First-principles data

Q: What does SOGGA give for Al₇CoTa₂Ti₂ (space group Imm2, orthorhombic) (-1.5% (001) biaxial strain)?
A: The net magnetization is 0.04 μ_B/atom.

Task: estimate the DFT-PBEsol result for Fe₂Ta₂LaSr₃O₁₂ (space group P1, triclinic) (ferromagnetic).
Answer: net magnetization 0.45 μ_B/atom

Task: estimate the PBEsol+SOC result for CrMnNi6 (space group P4/mmm).
Answer: net magnetization 0.71 μ_B/atom

Task: estimate the DFT (LDA) result for CrPt2Zn (space group P4/mmm).
Answer: net magnetization 0.00 μ_B/atom

Q: What does WC give for Ga₃Co₄Ge (space group P4/mmm, tetragonal)?
A: The net magnetization is 0.17 μ_B/atom.

Q: What does r2SCAN+rVV10 give for Al₄CuCoO₈ (space group F4̄3m, cubic)?
A: The net magnetization is 0.29 μ_B/atom.

Task: estimate the DFT (LDA) result for PtRh₅Co₂ (space group I4/mmm, tetragonal).
Answer: net magnetization 0.68 μ_B/atom

Task: estimate the DFT-r2SCAN result for CrNa₃H₆ (space group C2/m, monoclinic) (-1.5% (001) biaxial strain).
Answer: net magnetization 0.30 μ_B/atom

Q: What does DFT-HSE06 give for ordered MnP₀.₂₅As₀.₇₅ (space group Pm, monoclinic) (uniaxial [001] strain of +3.6%, laterally clamped)?
A: The net magnetization is 1.55 μ_B/atom.

Task: estimate the DFT-PBEsol result for KReF6 (space group Fm-3m) (+3% uniaxial strain along [110], other dimensions held).
Answer: net magnetization 0.25 μ_B/atom

Q: What does r2SCAN+rVV10 give for CuRu₂Co (space group P4/mmm, tetragonal) (remark: doubtful)?
A: The net magnetization is 0.67 μ_B/atom.

Q: What does LDA (VWN) give for Ti7FeN2 (space group Fm-3m) (remark: not the ground state)?
A: The net magnetization is 0.18 μ_B/atom.

Task: estimate the DFT-HSE06 result for VWTa₂Te₈ (space group P3m1, trigonal) (+1.6% (0001) biaxial strain) (remark: doubtful: the k-mesh, or the interpolation on it, may be too coarse).
Answer: net magnetization 0.18 μ_B/atom

Task: estimate the MS2 result for V5Au7 (space group C2/m).
Answer: net magnetization 0.87 μ_B/atom

Task: estimate the HLE17 result for Al₄GaFe₇ (space group P3̄m1, trigonal).
Answer: net magnetization 1.39 μ_B/atom

Task: estimate the DFT-HSE06 result for NiCuCl₃I (space group P1, triclinic) (remark: not the ground state).
Answer: net magnetization 0.50 μ_B/atom